Relaxed structures from a DFT study of Zn at the Σ5 (310)[001] symmetric tilt grain boundary in fcc Ir

They can include metastable forms and reference structures, such as a clean host or a free molecule. Learned potentials proposed many of the starting structures, and made any amorphous part.

A periodic cell (Ir175Zn), relaxed in r2SCAN with the first 24 atoms held:
176
Lattice="7.69 6.0794 0 -7.69 6.0794 0 0 0 27.5599" pbc="T T T"
Ir -0.961 2.527 0.591
Ir 2.884 2.526 0.591
Ir -0.961 8.606 0.591
Ir 2.884 8.606 0.591
Ir -6.729 6.672 1.089
Ir -2.884 6.672 1.089
Ir 0.961 6.672 1.089
Ir 4.806 6.672 1.089
Ir -4.806 4.866 1.811
Ir -0.961 4.866 1.811
Ir 2.884 4.866 1.811
Ir -0.961 10.945 1.811
Ir -0.961 1.826 25.749
Ir -4.806 7.905 25.749
Ir -0.961 7.905 25.749
Ir 2.884 7.905 25.749
Ir -2.884 3.633 26.471
Ir 0.961 3.632 26.471
Ir -2.884 9.712 26.471
Ir 0.961 9.712 26.471
Ir -4.806 5.566 26.968
Ir -0.961 5.566 26.968
Ir 2.884 5.566 26.968
Ir 6.729 5.566 26.968
Ir -2.882 3.016 2.316
Ir 0.961 3.015 2.316
Ir -2.883 9.097 2.313
Ir 0.962 9.096 2.313
Ir -0.962 1.218 2.92
Ir -4.805 7.301 2.912
Ir -0.961 7.3 2.913
Ir 2.883 7.301 2.912
Ir -6.729 5.447 3.538
Ir -2.885 5.448 3.54
Ir 0.959 5.448 3.54
Ir 4.803 5.447 3.539
Ir -0.964 3.634 4.187
Ir 2.881 3.633 4.186
Ir -0.963 9.715 4.186
Ir 2.882 9.713 4.186
Ir 0.96 1.821 4.757
Ir -2.883 7.902 4.755
Ir 0.959 7.902 4.756
Ir 4.805 7.901 4.756
Ir -4.805 6.069 5.356
Ir -0.962 6.07 5.358
Ir 2.881 6.069 5.356
Ir 6.728 6.066 5.368
Ir -2.887 4.253 5.977
Ir 0.961 4.252 5.977
Ir 4.804 4.254 5.976
Ir 0.959 10.333 5.975
Ir -0.963 2.409 6.603
Ir 2.887 2.413 6.602
Ir -0.964 8.49 6.607
Ir 2.876 8.492 6.602
Ir -6.719 6.699 7.181
Ir -2.885 6.693 7.175
Ir 0.958 6.693 7.175
Ir 4.792 6.699 7.181
Ir -4.812 4.85 7.801
Ir 2.886 4.85 7.801
Ir -0.963 4.85 7.801
Ir -0.963 10.937 7.79
Ir -2.887 3.034 8.413
Ir 0.958 3.034 8.413
Ir -2.879 9.119 8.427
Ir 0.951 9.118 8.428
Ir -0.964 1.206 9.027
Ir -4.806 7.284 9.02
Ir -0.965 7.29 9.038
Ir 2.878 7.285 9.019
Ir -6.737 5.468 9.593
Ir -2.886 5.471 9.59
Ir 0.958 5.471 9.591
Ir 4.809 5.467 9.592
Ir -0.964 3.64 10.232
Ir 2.879 3.657 10.233
Ir 2.883 9.736 10.233
Ir -0.963 9.741 10.266
Ir 0.959 1.797 10.862
Ir -2.879 7.88 10.867
Ir 0.947 7.879 10.868
Ir 4.802 7.877 10.862
Ir -0.966 6.054 11.43
Ir -4.806 6.09 11.459
Ir 2.874 6.091 11.46
Ir 6.724 6.074 11.471
Ir -2.885 4.239 11.961
Ir 0.953 4.238 11.96
Ir 4.77 4.246 11.974
Ir 0.988 10.324 11.975
Ir -0.965 2.434 12.692
Ir 2.89 2.431 12.681
Ir 2.871 8.509 12.681
Zn -0.964 8.496 12.861
Ir -6.724 6.588 13.192
Ir -2.894 6.572 13.187
Ir 0.965 6.57 13.187
Ir 4.795 6.588 13.192
Ir -2.883 3.555 14.367
Ir 0.959 3.556 14.367
Ir -2.922 9.64 14.363
Ir 0.995 9.64 14.364
Ir -4.806 5.492 14.88
Ir -0.964 5.493 14.859
Ir 2.877 5.492 14.881
Ir 6.726 5.482 14.858
Ir 0.956 1.217 15.592
Ir -2.89 7.296 15.583
Ir 0.959 7.296 15.583
Ir 4.803 7.297 15.592
Ir -0.964 3.066 16.096
Ir 2.868 3.063 16.106
Ir -0.965 9.149 16.063
Ir 2.893 9.143 16.106
Ir -2.884 4.864 16.694
Ir 0.955 4.864 16.694
Ir 4.803 4.86 16.693
Ir 0.958 10.94 16.693
Ir -4.808 6.713 17.319
Ir -0.964 6.715 17.313
Ir 2.881 6.712 17.319
Ir 6.726 6.711 17.321
Ir -2.884 2.446 17.969
Ir 0.96 2.446 17.969
Ir -2.881 8.525 17.959
Ir 0.957 8.525 17.959
Ir -4.809 4.258 18.535
Ir -0.963 4.257 18.536
Ir 2.882 4.259 18.536
Ir -0.964 10.338 18.532
Ir -6.73 6.088 19.14
Ir -2.886 6.089 19.136
Ir 0.957 6.09 19.137
Ir 4.803 6.088 19.139
Ir -0.962 1.823 19.756
Ir -4.806 7.904 19.758
Ir -0.963 7.905 19.753
Ir 2.881 7.904 19.757
Ir -2.886 3.665 20.385
Ir 0.959 3.666 20.385
Ir -2.886 9.745 20.382
Ir 0.96 9.745 20.382
Ir -4.806 5.46 20.955
Ir -0.963 5.461 20.954
Ir 2.882 5.461 20.955
Ir 6.728 5.46 20.954
Ir 0.961 1.222 21.581
Ir -2.884 7.302 21.581
Ir 0.959 7.302 21.581
Ir 4.803 7.301 21.581
Ir -0.961 3.037 22.2
Ir 2.884 3.037 22.201
Ir -0.961 9.116 22.199
Ir 2.883 9.117 22.201
Ir -2.884 4.868 22.804
Ir 0.961 4.867 22.804
Ir 4.806 4.867 22.804
Ir 0.961 10.947 22.804
Ir -4.807 6.68 23.373
Ir -0.963 6.679 23.372
Ir 2.881 6.68 23.372
Ir 6.727 6.678 23.37
Ir -2.884 2.411 24.02
Ir 0.96 2.411 24.019
Ir -2.884 8.491 24.02
Ir 0.961 8.491 24.02
Ir -4.805 4.263 24.645
Ir -0.961 4.263 24.646
Ir 2.885 4.263 24.645
Ir -0.96 10.342 24.645
Ir -6.728 6.057 25.244
Ir -2.883 6.057 25.244
Ir 0.962 6.057 25.244
Ir 4.807 6.057 25.244

A periodic cell (Ir175Zn), relaxed in r2SCAN with the first 24 atoms held:
176
Lattice="7.69 6.0794 0 -7.69 6.0794 0 0 0 27.5599" pbc="T T T"
Ir -0.961 2.527 0.591
Ir 2.884 2.526 0.591
Ir -0.961 8.606 0.591
Ir 2.884 8.606 0.591
Ir -6.729 6.672 1.089
Ir -2.884 6.672 1.089
Ir 0.961 6.672 1.089
Ir 4.806 6.672 1.089
Ir -4.806 4.866 1.811
Ir -0.961 4.866 1.811
Ir 2.884 4.866 1.811
Ir -0.961 10.945 1.811
Ir -0.961 1.826 25.749
Ir -4.806 7.905 25.749
Ir -0.961 7.905 25.749
Ir 2.884 7.905 25.749
Ir -2.884 3.633 26.471
Ir 0.961 3.632 26.471
Ir -2.884 9.712 26.471
Ir 0.961 9.712 26.471
Ir -4.806 5.566 26.968
Ir -0.961 5.566 26.968
Ir 2.884 5.566 26.968
Ir 6.729 5.566 26.968
Ir -2.883 3.02 2.316
Ir 0.962 3.018 2.314
Ir -2.883 9.099 2.317
Ir 0.962 9.098 2.314
Ir -0.963 1.224 2.913
Ir -4.807 7.306 2.915
Ir -0.961 7.305 2.915
Ir 2.885 7.303 2.913
Ir 4.805 5.449 3.549
Ir -6.73 5.452 3.539
Ir -2.885 5.452 3.54
Ir 0.959 5.452 3.539
Ir -0.964 3.641 4.187
Ir 2.881 3.642 4.187
Ir -0.963 9.722 4.187
Ir 2.883 9.72 4.187
Ir 0.96 1.83 4.754
Ir -2.885 7.908 4.759
Ir 0.96 7.909 4.754
Ir 4.805 7.908 4.755
Ir -4.807 6.078 5.361
Ir -0.962 6.078 5.361
Ir 2.875 6.081 5.363
Ir 6.735 6.081 5.363
Ir -2.885 4.264 5.982
Ir 0.961 4.259 5.978
Ir 4.804 4.268 5.978
Ir 0.958 10.338 5.978
Ir -0.963 2.423 6.603
Ir 2.882 2.424 6.608
Ir -0.963 8.503 6.608
Ir 2.882 8.503 6.603
Ir -6.732 6.706 7.17
Ir -2.886 6.71 7.186
Ir 0.962 6.707 7.171
Ir 4.804 6.714 7.184
Ir -4.805 4.866 7.804
Ir -0.965 4.866 7.804
Ir 2.88 4.865 7.804
Ir -0.961 10.945 7.804
Ir -2.886 3.049 8.424
Ir 0.956 3.056 8.423
Ir -2.886 9.135 8.405
Ir 0.96 9.135 8.423
Ir -0.961 1.219 9.026
Ir -4.822 7.293 9.02
Ir -0.95 7.293 9.021
Ir 2.877 7.298 9.027
Ir -6.727 5.489 9.591
Ir -2.887 5.491 9.6
Ir 0.955 5.488 9.591
Ir 4.804 5.477 9.598
Ir -0.963 3.681 10.243
Ir 2.883 3.673 10.241
Ir -0.964 9.751 10.241
Ir 2.88 9.76 10.243
Zn -2.887 7.912 10.819
Ir 0.973 1.823 10.867
Ir 0.943 7.902 10.867
Ir 4.803 7.903 10.869
Ir -4.802 6.114 11.483
Ir -0.974 6.114 11.483
Ir 2.877 6.11 11.461
Ir 6.729 6.109 11.461
Ir -2.888 4.276 11.973
Ir 0.957 4.268 11.976
Ir 4.802 4.254 11.967
Ir 0.958 10.347 11.976
Ir -0.969 2.452 12.686
Ir 2.882 2.468 12.691
Ir -0.966 8.548 12.692
Ir 2.885 8.532 12.686
Ir -6.74 6.601 13.193
Ir -2.888 6.625 13.177
Ir 0.967 6.6 13.193
Ir 4.803 6.581 13.186
Ir -2.884 3.538 14.369
Ir 0.966 3.535 14.368
Ir -2.885 9.612 14.369
Ir 0.953 9.614 14.368
Ir -4.821 5.462 14.861
Ir -0.952 5.464 14.861
Ir 2.883 5.47 14.864
Ir 6.724 5.469 14.863
Ir 0.957 1.199 15.595
Ir -2.887 7.27 15.591
Ir 0.959 7.279 15.596
Ir 4.803 7.278 15.587
Ir -0.964 3.046 16.092
Ir 2.881 3.044 16.097
Ir -0.965 9.123 16.097
Ir 2.88 9.126 16.092
Ir -2.887 4.842 16.686
Ir 0.96 4.84 16.693
Ir 4.803 4.842 16.688
Ir 0.956 10.92 16.693
Ir -4.808 6.693 17.318
Ir -0.964 6.693 17.318
Ir 2.882 6.696 17.319
Ir 6.725 6.696 17.319
Ir -2.885 2.429 17.965
Ir 0.961 2.428 17.968
Ir -2.885 8.507 17.965
Ir 0.961 8.507 17.968
Ir -4.808 4.242 18.534
Ir -0.964 4.241 18.534
Ir 2.881 4.242 18.534
Ir -0.963 10.321 18.534
Ir -6.732 6.072 19.137
Ir -2.886 6.072 19.137
Ir 0.959 6.072 19.138
Ir 4.803 6.072 19.138
Ir -0.963 1.809 19.757
Ir -4.807 7.888 19.756
Ir -0.962 7.888 19.756
Ir 2.883 7.889 19.757
Ir -2.886 3.652 20.383
Ir 0.959 3.652 20.383
Ir -2.885 9.73 20.382
Ir 0.96 9.732 20.383
Ir -4.807 5.448 20.954
Ir -0.962 5.448 20.954
Ir 2.883 5.447 20.955
Ir 6.728 5.447 20.955
Ir 0.959 1.211 21.582
Ir -2.886 7.29 21.581
Ir 0.96 7.291 21.582
Ir 4.804 7.291 21.581
Ir -0.961 3.027 22.201
Ir 2.884 3.027 22.2
Ir -0.961 9.107 22.2
Ir 2.884 9.107 22.201
Ir -2.884 4.859 22.803
Ir 0.961 4.859 22.804
Ir 4.806 4.859 22.803
Ir 0.961 10.938 22.805
Ir -4.808 6.672 23.372
Ir -0.963 6.672 23.372
Ir 2.882 6.672 23.372
Ir 6.726 6.672 23.372
Ir -2.884 2.405 24.019
Ir 0.961 2.405 24.019
Ir -2.884 8.485 24.019
Ir 0.961 8.485 24.019
Ir -4.805 4.259 24.645
Ir -0.961 4.259 24.645
Ir 2.885 4.259 24.645
Ir -0.961 10.338 24.645
Ir -6.728 6.054 25.244
Ir -2.883 6.054 25.244
Ir 0.962 6.054 25.244
Ir 4.807 6.054 25.244

A periodic cell (Ir175Zn), relaxed in r2SCAN with the first 24 atoms held:
176
Lattice="7.69 6.0794 0 -7.69 6.0794 0 0 0 27.5599" pbc="T T T"
Ir -0.961 2.527 0.591
Ir 2.884 2.526 0.591
Ir -0.961 8.606 0.591
Ir 2.884 8.606 0.591
Ir -6.729 6.672 1.089
Ir -2.884 6.672 1.089
Ir 0.961 6.672 1.089
Ir 4.806 6.672 1.089
Ir -4.806 4.866 1.811
Ir -0.961 4.866 1.811
Ir 2.884 4.866 1.811
Ir -0.961 10.945 1.811
Ir -0.961 1.826 25.749
Ir -4.806 7.905 25.749
Ir -0.961 7.905 25.749
Ir 2.884 7.905 25.749
Ir -2.884 3.633 26.471
Ir 0.961 3.632 26.471
Ir -2.884 9.712 26.471
Ir 0.961 9.712 26.471
Ir -4.806 5.566 26.968
Ir -0.961 5.566 26.968
Ir 2.884 5.566 26.968
Ir 6.729 5.566 26.968
Ir -2.883 3.015 2.318
Ir 0.962 3.018 2.316
Ir -2.883 9.095 2.316
Ir 0.962 9.097 2.316
Ir -0.957 1.221 2.913
Ir -4.806 7.301 2.915
Ir -0.961 7.301 2.915
Ir 2.881 7.301 2.914
Ir -6.731 5.447 3.542
Ir -2.886 5.448 3.542
Ir 0.96 5.447 3.542
Ir 4.805 5.45 3.543
Ir -0.966 3.634 4.188
Ir 2.881 3.637 4.19
Ir -0.963 9.716 4.19
Ir 2.884 9.714 4.188
Ir 0.962 1.823 4.758
Ir -2.884 7.903 4.759
Ir 0.959 7.901 4.757
Ir 4.805 7.9 4.77
Ir -4.806 6.071 5.36
Ir -0.963 6.071 5.36
Ir 2.885 6.071 5.362
Ir 6.725 6.072 5.362
Ir 4.804 4.25 5.982
Ir -2.885 4.253 5.979
Ir 0.958 4.257 5.978
Ir 0.961 10.336 5.978
Ir -0.954 2.416 6.614
Ir 2.882 2.413 6.608
Ir -0.962 8.493 6.608
Ir 2.873 8.496 6.615
Ir -6.731 6.691 7.178
Ir -2.886 6.7 7.181
Ir 0.959 6.691 7.178
Ir 4.804 6.696 7.179
Ir -4.806 4.856 7.802
Ir -0.965 4.856 7.802
Ir 2.884 4.852 7.811
Ir -0.965 10.93 7.812
Ir -2.887 3.048 8.432
Ir 0.949 3.035 8.413
Ir -2.886 9.124 8.444
Ir 0.968 9.115 8.412
Ir -0.966 1.204 9.027
Ir -4.806 7.29 9.028
Ir -0.967 7.29 9.027
Ir 2.881 7.283 9.028
Ir -6.733 5.476 9.597
Ir -2.886 5.477 9.599
Ir 0.961 5.476 9.597
Ir 4.804 5.471 9.584
Ir -0.962 3.655 10.242
Ir 2.879 9.735 10.242
Ir 2.867 3.652 10.254
Ir -0.949 9.731 10.254
Ir 0.97 1.816 10.872
Ir -2.887 7.874 10.86
Ir 0.945 7.895 10.872
Ir 4.802 7.863 10.885
Ir 6.747 6.115 11.45
Ir -4.814 6.09 11.465
Ir -0.962 6.09 11.466
Ir 2.857 6.115 11.45
Zn 4.804 4.246 11.936
Ir -2.888 4.24 11.966
Ir 0.969 4.245 11.971
Ir 0.945 10.324 11.972
Ir -0.969 2.435 12.705
Ir 2.872 2.405 12.717
Ir -0.955 8.482 12.718
Ir 2.885 8.515 12.706
Ir 4.803 6.504 13.171
Ir -6.727 6.587 13.193
Ir -2.887 6.58 13.184
Ir 0.954 6.586 13.193
Ir -2.886 9.67 14.322
Ir -2.885 3.564 14.37
Ir 0.953 3.559 14.374
Ir 0.967 9.639 14.374
Ir -4.807 5.488 14.868
Ir -0.966 5.488 14.869
Ir 2.873 5.485 14.854
Ir 6.733 5.485 14.853
Ir 0.955 1.216 15.589
Ir -2.887 7.308 15.578
Ir 0.96 7.295 15.588
Ir 4.802 7.298 15.572
Ir -0.967 3.064 16.091
Ir 2.886 3.07 16.074
Ir 2.884 9.143 16.091
Ir -0.97 9.15 16.073
Ir -2.887 4.864 16.693
Ir 0.958 4.861 16.692
Ir 4.803 4.862 16.686
Ir 0.958 10.94 16.692
Ir -4.807 6.716 17.311
Ir -0.966 6.716 17.312
Ir 2.885 6.709 17.31
Ir 6.723 6.71 17.31
Ir -2.885 2.445 17.96
Ir 0.963 2.446 17.96
Ir -2.884 8.527 17.958
Ir 0.958 8.525 17.96
Ir -4.808 4.256 18.532
Ir -0.964 4.256 18.532
Ir 2.882 4.256 18.527
Ir -0.964 10.335 18.527
Ir -6.731 6.088 19.134
Ir -2.887 6.089 19.134
Ir 0.958 6.088 19.133
Ir 4.803 6.087 19.131
Ir -0.961 1.822 19.75
Ir -4.807 7.903 19.752
Ir -0.962 7.903 19.752
Ir 2.882 7.901 19.75
Ir -2.885 3.663 20.379
Ir 0.96 3.664 20.38
Ir -2.885 9.743 20.379
Ir 0.959 9.744 20.381
Ir -4.807 5.459 20.951
Ir -0.962 5.459 20.951
Ir 2.883 5.459 20.951
Ir 6.728 5.459 20.951
Ir 0.961 1.221 21.578
Ir -2.886 7.3 21.579
Ir 0.958 7.301 21.578
Ir 4.805 7.3 21.577
Ir -0.961 3.035 22.197
Ir 2.884 3.036 22.198
Ir -0.961 9.115 22.198
Ir 2.884 9.114 22.197
Ir -2.884 4.865 22.801
Ir 0.961 4.866 22.801
Ir 4.806 4.866 22.8
Ir 0.961 10.945 22.801
Ir -4.808 6.678 23.37
Ir -0.963 6.678 23.37
Ir 2.882 6.678 23.369
Ir 6.727 6.679 23.369
Ir -2.884 2.41 24.018
Ir 0.961 2.41 24.018
Ir -2.884 8.49 24.018
Ir 0.961 8.489 24.018
Ir -4.806 4.263 24.644
Ir -0.96 4.262 24.643
Ir 2.885 4.263 24.644
Ir -0.961 10.342 24.644
Ir -6.728 6.057 25.242
Ir -2.883 6.056 25.243
Ir 0.962 6.057 25.243
Ir 4.807 6.057 25.242

A periodic cell (Ir175Zn), relaxed in r2SCAN with the first 24 atoms held:
176
Lattice="7.69 6.0794 0 -7.69 6.0794 0 0 0 27.5599" pbc="T T T"
Ir -0.961 2.527 0.591
Ir 2.884 2.526 0.591
Ir -0.961 8.606 0.591
Ir 2.884 8.606 0.591
Ir -6.729 6.672 1.089
Ir -2.884 6.672 1.089
Ir 0.961 6.672 1.089
Ir 4.806 6.672 1.089
Ir -4.806 4.866 1.811
Ir -0.961 4.866 1.811
Ir 2.884 4.866 1.811
Ir -0.961 10.945 1.811
Ir -0.961 1.826 25.749
Ir -4.806 7.905 25.749
Ir -0.961 7.905 25.749
Ir 2.884 7.905 25.749
Ir -2.884 3.633 26.471
Ir 0.961 3.632 26.471
Ir -2.884 9.712 26.471
Ir 0.961 9.712 26.471
Ir -4.806 5.566 26.968
Ir -0.961 5.566 26.968
Ir 2.884 5.566 26.968
Ir 6.729 5.566 26.968
Ir -2.883 3.019 2.315
Ir 0.962 3.019 2.316
Ir -2.883 9.097 2.318
Ir 0.962 9.098 2.316
Ir -0.962 1.223 2.915
Ir -4.806 7.304 2.914
Ir -0.962 7.304 2.913
Ir 2.884 7.303 2.915
Ir -6.732 5.451 3.54
Ir -2.885 5.451 3.541
Ir 0.96 5.451 3.54
Ir 4.805 5.451 3.542
Ir -0.963 3.639 4.188
Ir 2.881 3.639 4.189
Ir -0.962 9.718 4.189
Ir 2.882 9.719 4.188
Ir 0.961 1.827 4.757
Ir -2.885 7.907 4.759
Ir 0.96 7.907 4.757
Ir 4.805 7.907 4.757
Ir -4.808 6.076 5.359
Ir -0.962 6.077 5.359
Ir 2.885 6.075 5.36
Ir 6.725 6.075 5.36
Ir -2.886 4.261 5.979
Ir 0.958 4.261 5.98
Ir 4.804 4.257 5.991
Ir 0.961 10.339 5.98
Ir -0.964 2.421 6.606
Ir 2.881 2.421 6.607
Ir -0.963 8.5 6.607
Ir 2.883 8.5 6.606
Ir -6.732 6.705 7.173
Ir -2.887 6.701 7.178
Ir 0.959 6.705 7.174
Ir 4.804 6.703 7.179
Ir -4.807 4.864 7.805
Ir -0.963 4.864 7.805
Ir 2.872 4.864 7.813
Ir -0.954 10.943 7.812
Ir 0.958 3.044 8.423
Ir -2.887 3.05 8.424
Ir -2.886 9.131 8.421
Ir 0.958 9.124 8.423
Ir -0.963 1.218 9.023
Ir -4.805 7.295 9.034
Ir -0.969 7.295 9.035
Ir 2.88 7.298 9.023
Ir -6.727 5.488 9.594
Ir -2.886 5.486 9.617
Ir 0.956 5.488 9.594
Ir 4.803 5.493 9.601
Ir -0.968 3.679 10.246
Ir 2.878 3.664 10.246
Ir -0.961 9.744 10.246
Ir 2.884 9.758 10.246
Ir 0.962 1.824 10.867
Ir -2.887 7.909 10.853
Ir 0.952 7.903 10.867
Ir 4.802 7.89 10.861
Ir -4.814 6.091 11.472
Ir -0.964 6.091 11.472
Ir 2.876 6.109 11.464
Ir 6.728 6.108 11.463
Ir -2.888 4.239 11.964
Ir 0.957 4.257 11.974
Ir 4.801 4.251 11.968
Ir 0.955 10.336 11.974
Ir -0.96 2.434 12.686
Ir 2.867 2.491 12.694
Ir 2.875 8.513 12.686
Ir -0.953 8.572 12.696
Ir -6.728 6.602 13.186
Zn -2.888 6.56 13.208
Ir 0.954 6.602 13.186
Ir 4.803 6.591 13.189
Ir -2.884 3.541 14.363
Ir 0.951 3.541 14.372
Ir -2.884 9.623 14.367
Ir 0.969 9.619 14.372
Ir -4.839 5.456 14.885
Ir -0.934 5.457 14.884
Ir 2.883 5.477 14.861
Ir 6.725 5.477 14.862
Ir 0.953 1.204 15.592
Ir -2.888 7.283 15.577
Ir 0.961 7.284 15.592
Ir 4.802 7.279 15.593
Ir -0.972 3.045 16.094
Ir 2.88 3.055 16.085
Ir -0.963 9.135 16.086
Ir 2.889 9.124 16.094
Ir 0.954 4.847 16.693
Ir 4.803 4.844 16.691
Ir -2.887 4.857 16.678
Ir 0.963 10.926 16.692
Ir -4.806 6.698 17.306
Ir -0.967 6.698 17.306
Ir 2.881 6.699 17.321
Ir 6.726 6.699 17.321
Ir -2.884 2.429 17.969
Ir 0.961 2.431 17.965
Ir -2.884 8.516 17.961
Ir 0.96 8.51 17.966
Ir -4.805 4.247 18.534
Ir -0.967 4.247 18.534
Ir 2.874 4.245 18.524
Ir -0.956 10.325 18.524
Ir -6.733 6.077 19.138
Ir -2.887 6.081 19.133
Ir 0.96 6.077 19.138
Ir 4.803 6.073 19.137
Ir -0.962 1.813 19.755
Ir -4.808 7.893 19.755
Ir -0.962 7.893 19.755
Ir 2.883 7.892 19.755
Ir -2.886 3.656 20.383
Ir 0.957 3.655 20.383
Ir -2.886 9.73 20.373
Ir 0.961 9.734 20.383
Ir 2.883 5.449 20.952
Ir 6.728 5.448 20.952
Ir -4.806 5.452 20.953
Ir -0.963 5.452 20.953
Ir 0.96 1.213 21.581
Ir -2.885 7.292 21.579
Ir 0.959 7.293 21.581
Ir 4.804 7.292 21.579
Ir -0.962 3.03 22.2
Ir 2.883 3.03 22.2
Ir -0.96 9.11 22.2
Ir 2.884 9.109 22.2
Ir -2.884 4.86 22.804
Ir 0.96 4.861 22.803
Ir 4.806 4.86 22.799
Ir 0.962 10.94 22.803
Ir -4.807 6.674 23.371
Ir -0.963 6.674 23.371
Ir 2.882 6.673 23.371
Ir 6.727 6.673 23.371
Ir -2.884 2.406 24.018
Ir 0.962 2.407 24.019
Ir -2.884 8.486 24.018
Ir 0.96 8.486 24.019
Ir -4.805 4.26 24.645
Ir -0.96 4.26 24.645
Ir 2.885 4.26 24.644
Ir -0.961 10.339 24.644
Ir -6.728 6.055 25.244
Ir -2.883 6.055 25.244
Ir 0.962 6.054 25.244
Ir 4.807 6.055 25.244

A periodic cell (Ir175Zn), relaxed in r2SCAN with the first 24 atoms held:
176
Lattice="7.69 6.0794 0 -7.69 6.0794 0 0 0 27.5599" pbc="T T T"
Ir -0.961 2.527 0.591
Ir 2.884 2.526 0.591
Ir -0.961 8.606 0.591
Ir 2.884 8.606 0.591
Ir -6.729 6.672 1.089
Ir -2.884 6.672 1.089
Ir 0.961 6.672 1.089
Ir 4.806 6.672 1.089
Ir -4.806 4.866 1.811
Ir -0.961 4.866 1.811
Ir 2.884 4.866 1.811
Ir -0.961 10.945 1.811
Ir -0.961 1.826 25.749
Ir -4.806 7.905 25.749
Ir -0.961 7.905 25.749
Ir 2.884 7.905 25.749
Ir -2.884 3.633 26.471
Ir 0.961 3.632 26.471
Ir -2.884 9.712 26.471
Ir 0.961 9.712 26.471
Ir -4.806 5.566 26.968
Ir -0.961 5.566 26.968
Ir 2.884 5.566 26.968
Ir 6.729 5.566 26.968
Ir -2.882 3.018 2.315
Ir 0.961 3.018 2.315
Ir -2.885 9.096 2.314
Ir 0.963 9.096 2.314
Ir -0.962 1.223 2.914
Ir -4.807 7.301 2.913
Ir -0.961 7.302 2.913
Ir 2.884 7.301 2.913
Ir -6.732 5.449 3.54
Ir -2.886 5.449 3.541
Ir 0.96 5.449 3.541
Ir 4.806 5.449 3.54
Ir -0.964 3.637 4.188
Ir 2.88 3.635 4.186
Ir -0.963 9.711 4.194
Ir 2.883 9.716 4.186
Ir 0.961 1.824 4.757
Ir -2.887 7.903 4.754
Ir 0.962 7.904 4.754
Ir 4.805 7.904 4.756
Ir -4.807 6.073 5.357
Ir -0.962 6.071 5.359
Ir 2.882 6.072 5.357
Ir 6.727 6.072 5.356
Ir -2.884 4.254 5.98
Ir 0.958 4.255 5.979
Ir 4.797 4.259 5.983
Ir 0.966 10.339 5.983
Ir -0.963 2.414 6.606
Ir 2.884 2.414 6.607
Ir -0.964 8.5 6.588
Ir 2.879 8.493 6.606
Ir -6.73 6.697 7.173
Ir -2.883 6.699 7.181
Ir 0.956 6.699 7.181
Ir 4.801 6.697 7.173
Ir -4.806 4.857 7.799
Ir -0.963 4.857 7.816
Ir 2.881 4.856 7.799
Ir -0.964 10.94 7.808
Ir -2.884 3.039 8.421
Ir 0.956 3.039 8.421
Ir -2.88 9.114 8.42
Ir 0.951 9.114 8.42
Ir -0.964 1.204 9.023
Ir -4.808 7.29 9.024
Ir -0.964 7.287 9.023
Ir 2.879 7.291 9.023
Ir -6.73 5.469 9.589
Ir -2.889 5.468 9.591
Ir 0.962 5.468 9.59
Ir 4.803 5.47 9.589
Ir 2.881 3.662 10.233
Ir 2.88 9.741 10.232
Ir -0.965 3.649 10.254
Ir -0.965 9.722 10.253
Ir 0.963 1.811 10.864
Ir -2.876 7.889 10.866
Ir 0.946 7.888 10.867
Ir 4.797 7.89 10.864
Ir -4.794 6.099 11.464
Zn -0.965 6.064 11.509
Ir 2.863 6.099 11.464
Ir 6.725 6.098 11.459
Ir -2.924 4.246 11.972
Ir 0.992 4.247 11.972
Ir 4.799 4.249 11.969
Ir 0.959 10.328 11.969
Ir 2.892 2.437 12.691
Ir -0.965 2.453 12.677
Ir 2.869 8.516 12.69
Ir -0.967 8.578 12.719
Ir -6.729 6.587 13.185
Ir -2.889 6.586 13.178
Ir 0.959 6.587 13.179
Ir 4.799 6.587 13.185
Ir -2.885 3.556 14.374
Ir 0.96 3.557 14.373
Ir -2.892 9.63 14.371
Ir 0.968 9.628 14.371
Ir -4.814 5.475 14.872
Ir -0.963 5.485 14.864
Ir 2.887 5.476 14.871
Ir 6.727 5.492 14.868
Ir 0.959 1.212 15.587
Ir -2.879 7.285 15.585
Ir 0.95 7.286 15.586
Ir 4.802 7.292 15.587
Ir -0.964 3.062 16.095
Ir 2.88 3.058 16.093
Ir -0.964 9.139 16.085
Ir 2.882 9.137 16.093
Ir -2.887 4.855 16.696
Ir 0.959 4.854 16.696
Ir 4.803 4.856 16.692
Ir 0.957 10.935 16.692
Ir -4.806 6.709 17.316
Ir -0.964 6.705 17.318
Ir 2.88 6.709 17.316
Ir 6.727 6.708 17.318
Ir -2.883 2.439 17.966
Ir 0.96 2.439 17.966
Ir -2.885 8.52 17.963
Ir 0.961 8.52 17.964
Ir -4.809 4.252 18.534
Ir -0.963 4.253 18.536
Ir 2.883 4.252 18.535
Ir -0.963 10.331 18.53
Ir -6.731 6.083 19.137
Ir -2.887 6.084 19.138
Ir 0.96 6.084 19.138
Ir 4.803 6.083 19.137
Ir -0.962 1.819 19.756
Ir -4.807 7.898 19.756
Ir -0.962 7.898 19.756
Ir 2.883 7.898 19.757
Ir -2.886 3.661 20.383
Ir 0.96 3.661 20.383
Ir -2.886 9.739 20.381
Ir 0.96 9.74 20.381
Ir -4.808 5.456 20.955
Ir -0.962 5.457 20.954
Ir 2.883 5.456 20.955
Ir 6.728 5.456 20.953
Ir 0.96 1.219 21.581
Ir -2.885 7.298 21.581
Ir 0.96 7.298 21.581
Ir 4.805 7.298 21.581
Ir -0.961 3.034 22.201
Ir 2.884 3.033 22.201
Ir -0.961 9.113 22.2
Ir 2.884 9.113 22.201
Ir -2.884 4.864 22.804
Ir 0.961 4.864 22.804
Ir 4.806 4.864 22.803
Ir 0.961 10.943 22.803
Ir -4.807 6.677 23.372
Ir -0.963 6.677 23.372
Ir 2.882 6.677 23.372
Ir 6.727 6.677 23.371
Ir -2.884 2.409 24.02
Ir 0.961 2.409 24.019
Ir -2.884 8.489 24.02
Ir 0.961 8.489 24.02
Ir -4.805 4.262 24.645
Ir -0.96 4.262 24.645
Ir 2.885 4.262 24.645
Ir -0.96 10.341 24.644
Ir -6.727 6.056 25.244
Ir -2.883 6.056 25.244
Ir 0.963 6.056 25.244
Ir 4.807 6.056 25.243
